At the HISS level, Ti substituting for Hf (Ti<sub>Hf</sub>) in monoclinic HfO<sub>2</sub> (space group P2<sub>1</sub>/c) (spin-polarized, total moment 1 μB at charge state -1 and 2 μB at charge state -2) (remark: such values missed their lab check) shows a vertical electron photoionization energy of the defect in charge state -2 of 1.74 eV.